First-principles data

revPBE predicts that bcc Ta has a bulk modulus B_0 of 198 GPa. When it is measured, the bulk modulus is 196.3 GPa.
DFT-PBEsol gives L12 TiZn3 a bulk modulus B_0 of 114 GPa.
DFT-PBEsol predicts that InGa2N3 (#119) (ε_[001] = -2%, uniaxial) has an orientationally averaged effective hole mass (harmonic average) of 0.224 m0, a strain energy of 2.109 meV atom⁻¹ and a σ_uniaxial (tensile > 0) of -2.522 GPa.
PBE+D3(BJ) gives ZrTe2 (#164) (biaxial ε_∥ = +0.5%, (0001) plane) an average volume per atom of 28 Å3/atom.